BaO2STi (P4/mmm, no. 123) by DFT-PBEsol → V/N 15.8 Å³/atom
CaO6Pb2W (I4/m, no. 87) by r2SCAN+rVV10 → V/N 13.9 Å³/atom
Al4AsPSb2 (Pmm2, no. 25) by DFT-PBEsol → HV (empirical estimate) 5.178 GPa, polycrystalline longitudinal elastic wave velocity vl 5.413 km/s, transverse sound velocity vt of the polycrystalline aggregate 3.021 km/s, Debye temperature from elastic constants 341.3 K
AlGaIn2O6 (P1, no. 1), neutral V_In (6-fold site), 30 atoms per supercell, pure elements as reference by DFT-PBE (remark: doubtful: it includes the strain energy of another functional's geometry) → formation enthalpy 6.50 eV
PdPtSi2 (Pmn2_1, no. 31), neutral V_Si (site 1 of 2), 32 atoms per supercell, pure elements as reference by PET-OMat-S (machine-learned potential) → formation enthalpy 1.00 eV
CoHfW (Fmmm, no. 69), (110) surface, 8.5 Å thick film by DFT-PBEsol → density of electronic states g(E) within roughly 0.2 eV on either side of the Fermi level 1.029 states/eV per atom
C3Sn5 (P-43m, no. 215), Bi_Sn (4-fold site), 1 of 20 replaced by DFT-PBE → cell length a 5.523 Å, avg. dopant–NN distance (4 neighbors) 2.745 Å, relative change in volume per atom 0.627 %
ordered GaTe0.5Se0.5 (P-6m2, no. 187) by PBE+D3(BJ) → ΔHf -0.41 eV/atom
FeSe4Ta (Cm, no. 8), nanosheet, 2 ML by r2SCAN+rVV10 (remark: doubtful) → energy of cleavage 0.36 J/m2
K6O5S (P31m, no. 157) by DFT-PBE → electron band mass 0.73 m0
TaTe4W (Cm, no. 8) by PBE+D3(BJ) → density of electronic states g(E) within roughly 0.2 eV on either side of the Fermi level 0.509 states/eV per atom
ordered Zr0.5Ti0.5Si2 (F222, no. 22), Hf_Zr, doped with 16.7% hafnium by DFT-PBE → cell length a 4.961 Å, unit-cell edge length b 8.494 Å, unit-cell parameter c 8.799 Å, avg. dopant–NN distance (10 neighbors) 2.762 Å, relative change in volume per atom -0.328 %